According to DFT-r2SCAN, a (100)-oriented PtNiGe2 surface (space group Pmn21) (7.2 Å thin film) has a surface energy per unit area of 1.39 J/m^2.
According to DFT-PBEsol, the (110) surface of HfTiO4 (space group C2/m) (7.2 Å film) has a surface energy per unit area of 0.69 J/m^2.
According to DFT-r2SCAN, a (11-20)-oriented Ga2NAs surface (space group R3m) (7.2 Å thin film) (remark: doubtful: it includes the strain energy of another functional's geometry) has a surface energy per unit area of 0.25 J/m^2.
At the DFT-PBEsol level, a (001)-oriented Co2AgCu2 surface (space group C2/m) (4.3 Å thin film) shows a surface energy per unit area of 2.93 J/m^2.
According to PET-OMat-S (machine-learned potential), a (100)-oriented Co2NiSi6 surface (space group Immm) (5.7 Å thin film) has a surface energy per unit area of 1.58 J/m^2.
At the DFT-PBE level, a (11-20)-oriented Rb2PdC2 surface (space group P-3m1) (8.0 Å thin film) (remark: doubtful: it includes the strain energy of another functional's geometry) shows a surface energy per unit area of 0.38 J/m^2.
At the PET-OMAD-S (machine-learned potential) level, a (11-20)-oriented InAl2As3 surface (space group P3m1) (4.2 Å thin film) shows a surface energy per unit area of 0.58 J/m^2.
At the DFT (LDA) level, a (11-20)-oriented SnSiC2 surface (space group R3m) (8.3 Å thin film) (remark: doubtful: it includes the strain energy of another functional's geometry) shows a surface energy per unit area of 2.21 J/m^2.
According to MACE-MPA-0 (machine-learned potential), a (100)-oriented CeCu2SiGe surface (space group I4mm) (4.1 Å thin film) has a surface energy per unit area of 1.29 J/m^2.
At the DFT-PBE level, the (111) surface of L12 NbZn3 (space group Pm-3m) (4.5 Å film) shows a surface energy per unit area of 1.48 J/m^2.
At the PET-MAD-S 1.6 (machine-learned potential) level, a (11-20)-oriented rhodium(III) fluoride surface (space group R-3c) (12.2 Å thin film) shows a surface energy per unit area of 1.37 J/m^2.
At the PET-OMAD-S (machine-learned potential) level, a (001)-oriented rocksalt nickel monoxide surface (6.1 Å thin film) shows a surface energy per unit area of 0.50 J/m^2.